Computed values

At the r2SCAN+SOC level, a neutral vacancy on the Ag sublattice (V_Ag) in Hf2Pd3Ag (P4mm) (supercell size: 24 atoms) shows a density of states within about 0.4 eV of the Fermi level of 0.442 states/eV per atom.
According to r2SCAN-L, orthorhombic RuB2 has a density of states within about 0.4 eV of the Fermi level of 0.259 states/eV per atom.
According to LDA, a neutral native In interstitial (In_i) in YIn3Te4 (R-3m) (supercell size: 32 atoms) has a density of states within about 0.4 eV of the Fermi level of 0.337 states/eV per atom.
At the PBEsol level, Lu incorporated on the Er sublattice (Lu_Er) in ErNiC2 (Amm2) (25% Lu substitution) shows a density of states within about 0.4 eV of the Fermi level of 1.011 states/eV per atom, a spin polarisation near the Fermi level of -75.98 %, a net spin moment of the cell of 7.834 μB and a largest spin moment on one atom of 2.576 μB.
At the TASK level, CoPt3Ni2Al5Cd (P1) (far pair) (remark: not the ground state) shows a density of states within about 0.4 eV of the Fermi level of 0.317 states/eV per atom, a spin polarisation near the Fermi level of -10.20 %, a net spin moment of the cell of 3.235 μB and a largest spin moment on one atom of 1.629 μB.
According to r2SCAN+rVV10, Pd incorporated on the Ni sublattice (Pd_Ni) in Ti2NiB2 (P4/mbm) (substituted fraction x = 1/8) has a density of states within about 0.4 eV of the Fermi level of 0.559 states/eV per atom.
According to PBEsol, neutral Au on the Ag site (Au_Ag) in Pd2AuAgSn4 (P2/m) (supercell size: 32 atoms) has a density of states within about 0.4 eV of the Fermi level of 0.373 states/eV per atom.
According to WC, neutral Ag on the Cu site (Ag_Cu) (next to 6 Ag and 5 Cu) in Ag3Cu4 (P1) (supercell size: 35 atoms) has a density of states within about 0.4 eV of the Fermi level of 0.281 states/eV per atom.
At the PBEsol+SOC level, Ti2GaC MAX phase (P63/mmc) shows a density of states within about 0.4 eV of the Fermi level of 0.392 states/eV per atom.
At the OFR2 level, neutral Al on the Ag site (Al_Ag) (next to 4 Ag and 6 Al) in YAg5Al7 (C2) (supercell size: 26 atoms) shows a density of states within about 0.4 eV of the Fermi level of 0.274 states/eV per atom.
According to TM, IrCoNi4Al6 (I4mm) has a density of states within about 0.4 eV of the Fermi level of 0.492 states/eV per atom.
According to WC, Pt4Au (C2/m) has a density of states within about 0.4 eV of the Fermi level of 1.270 states/eV per atom.
At the PBEsol level, Zn incorporated on the Co sublattice (Zn_Co) (site 1 of 7) in FeCo7Pd4 (P3m1) (14.3% Zn substitution) shows a density of states within about 0.4 eV of the Fermi level of 1.063 states/eV per atom, a spin polarisation near the Fermi level of -53.86 %, a net spin moment of the cell of 13.57 μB and a largest spin moment on one atom of 2.514 μB.
According to r²SCAN, Pd7ZnAs2Te2 (C2/m) has a density of states within about 0.4 eV of the Fermi level of 0.419 states/eV per atom.
According to r²SCAN, ScPdCu (Cmcm) has a density of states within about 0.4 eV of the Fermi level of 0.607 states/eV per atom.
According to r²SCAN, neutral Ir on the Fe site (Ir_Fe) (next to 4 Fe and 4 Ir) in Fe3Ir (P4/mmm) (supercell size: 32 atoms) has a density of states within about 0.4 eV of the Fermi level of 0.497 states/eV per atom, a spin polarisation near the Fermi level of -24.72 %, a net spin moment of the cell of 73.57 μB and a largest spin moment on one atom of 2.999 μB.